A neutral vacant Sr site in SrFrF$_{3}$ (Pm$\bar{3}$m) (35-atom cell) was studied in r2SCAN, where its net spin moment of the cell equals 2 μB and its largest spin moment on one atom equals 0.249 μB.
A neutral Br vacancy in HfBr2I2 (P2/c) (30-atom cell) was studied in rVV10 (remark: doubtful: it relaxed to a cell whose proportions differ from the given one's by over 8%), where its net spin moment of the cell equals 1 μB and its largest spin moment on one atom equals 0.252 μB.
Within PBEsol+U, a neutral U vacancy in K2UO4 (I4/mmm) (35-atom cell) is found to have a net spin moment of the cell of 6 μB and a largest spin moment on one atom of 1.061 μB.
Within PBEsol, a neutral vacant Ti site (site 1 of 3) in Ti$_{3}$LiO$_{6}$ (R3) (40-atom cell) is found to have a net spin moment of the cell of 0.000 μB and a largest spin moment on one atom of 0.000 μB.